Formula, Method, Remark, Thermochemical threshold energy at 0 K [eV]
electron ionization of gaseous SnH2(C2H4) with neutral loss of SnH2 to leave C2H4⁺ and 2 free electrons, r²SCAN-D4//ωB97X-D3(BJ), not checked against measurements, 10.85
the gas-phase dissociative ionization e⁻ + GeCl2Br → GeCl2 + Br⁺ + 2 e⁻, r²SCAN-D4//ωB97X-D3(BJ), not checked against measurements, 13.43